Calculated properties

Calculations on BaAsP₂ (P1̄) with PET-OMAD-S (machine-learned potential) yield a bulk modulus B of 43 GPa.